Task: estimate the rev-vdW-DF2//r2SCAN+rVV10 result for the reaction O-H* + Hf(OtBu)4 → O-Hf(OtBu)3* + tBuOH (Hf(OtBu)4 = tetrakis(tert-butoxo)hafnium) at a full inhibitor layer of butylphosphonic acid (bound by BuPO3H2 + OH* → PC4H10O3* + H2O; 3.3 per nm²), less one molecule per cell, on amorphous HfO₂ with 6.7×10¹⁴ OH/cm² (in-plane cell area 1.19 nm²) (remark: not checked against measurements; a surface atom is drawn up, over an unknown barrier; one patch of a glass that a learned potential made).
Answer: final-state energy with products adsorbed, relative to reactants at infinite separation -0.59 eV

Q: What does RPBE//rev-vdW-DF2 give for Ru(0001): BH₂OC(CF₃)(CHC(CF₃)(O))* -> BHOC(CF₃)(CHC(CF₃)(O))* + H* (remark: not checked against measurements)?
A: The reaction energy at infinite separation of the adsorbed species is -0.28 eV.

Q: What does ωB97M-V//r2SCAN+rVV10 give for the reaction pyrrole → NC4H4* + H* (by N-H scission, opening one of the surface's Si-O bonds) on methylated amorphous SiO₂ with 2.8 × 10¹⁴ Si-CH₃/cm² and 1.4 × 10¹⁴ OH/cm² (SiOCH model) (in-plane cell area 1.45 nm²) (remark: not checked against measurements; one patch of a glass that a learned potential made; the slab may have a lower form)?
A: The final-state energy with products adsorbed, relative to reactants at infinite separation is 1.06 eV.

Q: What does rev-vdW-DF2 give for C2* → 2 C* on the Al-terminated Al₃Ti(110) surface (remark: not checked against measurements)?
A: The reaction energy at infinite separation of the adsorbed species is 0.69 eV.

Q: What does r2SCAN+rVV10//rev-vdW-DF2 give for the reaction CNH* → NH* + C* on N-terminated ε-TaN(10-11) (remark: not checked against measurements)?
A: The reaction energy at infinite separation of the adsorbed species is -0.50 eV.

Q: What does r2SCAN+rVV10//rev-vdW-DF2 give for the dissociation of adsorbed SiCl₃ into adsorbed SiCl₂ and Cl on Rh(211) (remark: not checked against measurements; the slab's lower magnetic state isn't used)?
A: The reaction energy at infinite separation of the adsorbed species is -1.14 eV.

Q: What does r2SCAN+rVV10 give for the etch step *NbBr + *Br → NbBr2(g) (the Nb is an adatom, and takes Br from the terrace) on Nb(110) with a terrace Br coverage of 0.8 nm⁻² (1.23 nm² slab cell) (remark: not checked against measurements)?
A: The ΔEr for forming the adsorbed products, before they desorb is 0.04 eV.

Q: What does optB88-vdW//rev-vdW-DF2 give for the reaction SiI2N(CH3)2* → N(CH3)2* + SiI2* on Si-terminated TiSi(210) (axes b < c < a) (remark: not checked against measurements; a bond is so stretched that an adsorbate may be little more than its pieces)?
A: The reaction energy at infinite separation of the adsorbed species is 0.26 eV.

Q: What does rev-vdW-DF2 give for the dissociation of adsorbed N₂H₄ into adsorbed NH₂NH and H on Mo(321) (remark: not checked against measurements)?
A: The reaction energy at infinite separation of the adsorbed species is -1.14 eV.

Task: estimate the ωB97M-V//r2SCAN+rVV10 result for the reaction MeSO3H → O3SMe* + H* (by O-H scission; MeSO3H = methanesulfonic acid) on amorphous Al₂O₃ with 7.2×10¹⁴ OH/cm² (in-plane cell area 1.11 nm²) (remark: not checked against measurements; one patch of a glass that a learned potential made; the slab has a lower form).
Answer: final-state energy with products adsorbed, relative to reactants at infinite separation -1.65 eV

Task: estimate the HSE06-D3(BJ)//r2SCAN+rVV10 result for the reaction As (second layer) + Ge (top layer) → As (top layer) + Ge (second layer) (direct exchange between the top two layers; the two bonded atoms swap places directly, with no adatom or vacancy to help) on clean Si(001)-(2×1) with a top layer of Ge (in-plane supercell area 2.36 nm²) (remark: not checked against measurements).
Answer: energy change of the reaction -0.49 eV

Task: estimate the HSE06-D3(BJ)//r2SCAN+rVV10 result for the reaction Si-H* + PH3 → Si-PH2* + H2 on Si(100)-(2×1), with one H on each dimer atom (1.18 nm² cell) (remark: not checked against measurements).
Answer: final-state energy with products adsorbed, relative to reactants at infinite separation -0.41 eV, reaction energy between isolated reactants and isolated products -0.35 eV and reaction energy for desorption of the gaseous product 0.06 eV

Q: What does optB88-vdW//rev-vdW-DF2 give for the reaction vtms* → Si(CH3)3* + CH2CH* on Cu(111) (vtms: vinyltrimethylsilane, SiC5H12) (remark: not checked against measurements)?
A: The reaction energy at infinite separation of the adsorbed species is 0.54 eV.

Q: What does RPBE//rev-vdW-DF2 give for the reaction Nb(N(CH3)2)5* → Nb(CH3NCH2)(N(CH3)2)4* + H* on Si-terminated NbSi2(10-12) (remark: this method puts whole depositions too far uphill)?
A: The reaction energy at infinite separation of the adsorbed species is 0.17 eV.

Task: estimate the RPBE//rev-vdW-DF2 result for the reaction AlCl2F* → AlCl2* + F* on Al/Rh-terminated RhAl(110) (remark: this method puts whole depositions too far uphill).
Answer: reaction energy at infinite separation of the adsorbed species 0.48 eV

Q: What does r2SCAN+rVV10//rev-vdW-DF2 give for CH₃CH* → CH₃* + CH* on Pt(111) (remark: not checked against measurements)?
A: The reaction energy at infinite separation of the adsorbed species is -0.52 eV.